Calculations on Cd3BeTe4 in #121 with r2SCAN with spin–orbit coupling yield a undoped conductivity over relaxation time (900 K) of 0.00046 ×10¹⁸ per Ω m s.
Calculations on lithium hexatitanate in #12 with r²SCAN yield a strongest infrared line of 429 cm-1, a strongest infrared line's intensity of 8628 km/mol, a total infrared intensity of 37375 km/mol and a highest polar longitudinal frequency of 970 cm-1.
With r²SCAN, we obtain for Ba2BiAlO6 in #225 (at 600 K) a frequency below which heat is carried (50%) of 77 cm-1 and a frequency below which heat is carried (90%) of 291 cm-1.
With r²SCAN, we obtain for cadmium metaphosphate in #15 a strongest infrared line of 1024 cm-1, a strongest infrared line's intensity of 908 km/mol, a total infrared intensity of 6288 km/mol and a highest polar longitudinal frequency of 1360 cm-1.